Calculated properties

* Bi2PdZrO6 (space group C2), Zr on Pd's site: r2SCAN with HSE06 band edges (remark: further charges may be stable) unpaired electron number in the q = +2 state 0.00, unpaired electron number in the q = +1 state 1
* C$_6$H$_6$N$_4$O$_3$Pb (space group P$\bar{1}$, no. 2), sulfur atom occupying an oxygen lattice site, Wyckoff site 2i, x = 0.19, y = 0.34, z = 0.51: r2SCAN+rVV10 with HSE06 band edges (remark: further charges may be stable) unpaired electron number in the q = +1 state 1, unpaired electron number in the q = 0 state 0.00
* Hf$_3$ZrS$_8$ (space group R$\bar{3}$m, no. 166), iron atom occupying a hafnium lattice site: r2SCAN+rVV10 with HSE06 band edges unpaired electron number in the q = +1 state 3, unpaired electron number in the q = -1 state 5, unpaired electron number in the q = -2 state 4
* NaTa3O8 (space group Ibam), interstitial Ta: r2SCAN with HSE06 band edges (remark: further charges may be stable) unpaired electron number in the q = +5 state 0.00, unpaired electron number in the q = +4 state 1, unpaired electron number in the q = +1 state 0.00
* MgCdTe$_2$ (space group P3m1, no. 156), antisite cadmium on the tellurium sublattice, 1a position with (x, y, z) = (0, 0, 0.63): r2SCAN+rVV10 with HSE06 band edges unpaired electron number in the q = +2 state 0.00, unpaired electron number in the q = +1 state 1, unpaired electron number in the q = 0 state 0.00, unpaired electron number in the q = -1 state 1
* Y3Ga5O12 (space group Ia-3d), Mg on Y's site: r2SCAN with HSE06 band edges (remark: further charges may be stable) unpaired electron number in the q = 0 state 1, unpaired electron number in the q = -1 state 0.00
* PrBO3 (space group Pnma), interstitial O: r2SCAN with HSE06 band edges (remark: further charges may be stable) unpaired electron number in the q = +1 state 1, unpaired electron number in the q = 0 state 0.00, unpaired electron number in the q = -2 state 0.00
* Na$_2$Ga$_2$GeO$_6$ (space group C2/m, no. 12), germanium vacancy: r2SCAN with HSE06 band edges (remark: further charges may be stable) unpaired electron number in the q = +1 state 1, unpaired electron number in the q = 0 state 0.00, unpaired electron number in the q = -3 state 1, unpaired electron number in the q = -4 state 0.00
* RbZn$_4$(BO$_3$)$_3$ (space group P2/c, no. 13), nitrogen atom occupying an oxygen lattice site, Wyckoff site 4g, x = 0.27, y = 0.3, z = 0.04: r2SCAN with HSE06 band edges unpaired electron number in the q = +1 state 2, unpaired electron number in the q = 0 state 1, unpaired electron number in the q = -1 state 0.00
* 3R-AgScO$_2$, oxygen self-interstitial: r2SCAN with HSE06 band edges (remark: further charges may be stable) unpaired electron number in the q = +1 state 1, unpaired electron number in the q = 0 state 2, unpaired electron number in the q = -1 state 1, unpaired electron number in the q = -2 state 0.00
* forsterite (Mg$_2$SiO$_4$), nitrogen atom occupying an oxygen lattice site, on the 4c site with fractional coordinates (0.41, 0.25, 0.27): r2SCAN with HSE06 band edges unpaired electron number in the q = +1 state 2, unpaired electron number in the q = 0 state 1, unpaired electron number in the q = -1 state 0.00
* B-Ta$_2$O$_5$, fluorine atom occupying an oxygen lattice site, site (0.11, 0.45, 0.97), multiplicity 8, Wyckoff letter f: r2SCAN with HSE06 band edges (remark: further charges may be stable) unpaired electron number in the q = +1 state 0.00, unpaired electron number in the q = 0 state 1